Calculated properties

Compound & Symmetry & Case & Method & Remark & Density of states within about 0.2 eV of the Fermi level [states/eV per atom] \\
\hline
ordered Ta$_{0.25}$Nb$_{0.75}$(1 1 0) & Fm-3m, No. 225 & 11.6 Å film & PBEsol & doubtful & 1.325 \\
YNi$_{2}$B$_{2}$C(1 0 0) & I4/mmm, No. 139 & 5.3 Å film & PBE & - & 0.539 \\